compound	case	method	remark	σ$_{surf}$ along the 5.69 Å cell vector (tension-positive convention) [N/m]	surface stress f$_{⊥}$ (perpendicular to the 5.69 Å cell edge, positive for tension) [N/m]	surface shear stress magnitude along the 5.69 Å cell vector [N/m]
vacuum-separated Hf$_{0.5}$Zr$_{0.5}$O$_{2}$ (101) slab containing 5 cation planes and constructed from the nonpolar orthorhombic structure (space group Pbcn)	indexed on a 4.9 × 5.7 × 5.2 Å cell, Hf and Zr in alternate planes, bare	r2SCAN+rVV10	not checked against measurements; it may have no barrier to the lower form; only metastable	2.40	5.95	1.03